DFT results

| formula | system | method | result |
|---|---|---|---|
| transition state of the gas-phase protolysis MoH2(EtCp)2 + HI → MoH2(EtCp)I + EtCpH | singlet path; EtCpH: 1-ethylcyclopentadiene | ωB97X-D3(BJ) | distance between the Mo and C atoms of the bond being broken 2.15 Å; Mayer bond index of the breaking Mo···C bond 1.98; distance between the H and I atoms of the bond being broken 1.65 Å; Mayer bond index of the breaking H···I bond 0.81; r(Mo–I) for the bond being formed 2.74 Å; Mayer bond index for the forming Mo-I bond 0.60 |
| gas-phase reaction MoH2Cp2 + C6H5OH → MoH2(OC6H5)Cp + CpH | second reactant: a molecular model of a phenolic hydroxyl; surface modeled: an oxidised carbon mask, or a resist | ωB97X-D3(BJ) | length of the reacting Mo–C bond in the first reactant 2.22 Å; MBO(Mo–C) for the reacting bond in the first reactant 2.41; Mo Hirshfeld charge (first reactant) 0.35 e; length of the reacting H–O bond in the second reactant 0.96 Å; Mayer bond order in reactant 2 of the H–O bond involved in the reaction 0.96 |
| transition state of the gas-phase silylation Mo(CH2CHCH2)Cp(CO)2 + SiH2Cl2 → Mo(SiHCl2)Cp(CO)2 + CH3CHCH2 | on the singlet potential energy surface | ωB97X-D3(BJ) | distance between the Mo and C atoms of the bond being broken 2.39 Å; Mayer bond index of the breaking Mo···C bond 0.83; distance between the H and Si atoms of the bond being broken 1.77 Å; Mayer bond index of the breaking H···Si bond 0.36; r(Mo–Si) for the bond being formed 2.49 Å; Mayer bond index for the forming Mo-Si bond 0.73 |
| transition state of the gas-phase protolysis MoCp2Cl2 + HI → MoCpCl2I + CpH | on the triplet potential energy surface, elementary step 1 of 2 | ωB97X-D3(BJ) | Mo–C separation for the bond that undergoes scission in the reaction 2.25 Å; molybdenum-carbon bond order from Mayer analysis for the bond that the reaction breaks 1.71; H–I separation for the bond that undergoes scission in the reaction 1.92 Å; hydrogen-iodine bond order from Mayer analysis for the bond that the reaction breaks 0.57; r(Mo–I) for the bond made in the reaction 4.85 Å; Mo-I MBO (bond formed on reaction) 0.04 |